{"compound": "L12 Fe3Ge", "system": "elements: metals", "method": "DFT-r2SCAN", "energy of the cheapest swap of two unlike atoms [eV]": 1.81}
{"compound": "hexagonal Ta2AuAl3(11-20) surface", "space_group": "P6_3/mmc", "method": "DFT-r2SCAN", "surface energy [J/m2]": 1.96}
{"compound": "Ca2SnGe2", "space_group": "P4/mbm", "system": "face: (1 1 0), rich: Ca", "method": "DFT-r2SCAN", "surface energy of the lowest termination of (110) where Ca is richest [J/m²]": 0.53}
{"compound": "La3GaSe6", "space_group": "Cmc21", "method": "HSEsol", "calculated band gap [eV]": 2.45}
{"compound": "GaNb3O9", "space_group": "Pmc21", "method": "DFT-r2SCAN", "electronic permittivity": 5.11, "lowest optical vibration at Γ [cm⁻¹]": 38, "highest vibration at Γ, with the longitudinal shift [cm⁻¹]": 993}
{"compound": "tetragonal Ti3Al7", "space_group": "I4_1/amd", "method": "DFT-r2SCAN", "mean surface energy of the equilibrium shape [J/m²]": 1.45, "flatness of the equilibrium shape": 1.03, "elongation of the equilibrium shape": 1, "formation energy of a 5 nm particle [eV per atom]": -0.254}
{"compound": "chalcopyrite CdSnSb2", "system": "P_i center", "method": "a hydrogen-like model (on r2SCAN+rVV10's band mass)", "remark": "a hydrogen-like estimate", "defect's acceptor level, above the valence-band top [eV]": 0.06, "defect's deepest level, from the nearer band edge [eV]": 0.06}
{"compound": "hexagonal Sc3In(0001) surface", "space_group": "P6_3/mmc", "method": "DFT-r2SCAN", "surface energy [J/m2]": 1.19}
{"compound": "tetragonal Cd2SnGeP4(110) surface", "space_group": "I-4", "system": "atoms: as cut", "method": "r2SCAN+rVV10", "semilocal ionisation energy [eV]": 5.23, "semilocal electron affinity [eV]": 4.17}
{"compound": "tetragonal ScNiCu2", "space_group": "I4/mmm", "method": "DFT-r2SCAN", "shear modulus [GPa]": 35, "Young's modulus [GPa]": 97}
{"compound": "monoclinic TmSb15Br48", "space_group": "Cm", "method": "HSE06+D3", "volume [Å³/atom]": 31.4}
{"compound": "orthorhombic CsBaI3", "space_group": "Pnma", "method": "r2SCAN+rVV10", "volume [Å³/atom]": 48.2}